First-principles data

## Ni5V (C2/m, monoclinic)
PBEsol results
elastic Debye temperature θD: 519.1 K

## Ba5Zn3Cd3 (P-6m2)
PET-OMat-S (machine-learned potential) results
elastic Debye temperature θD: 118.2 K

## TiCoCuSe4 (Imma, orthorhombic)
PET-OMat-S (machine-learned potential) results
elastic Debye temperature θD: 267.7 K

## Sc3GeTe2 (Fddd, orthorhombic)
PBEsol results
elastic Debye temperature θD: 328.2 K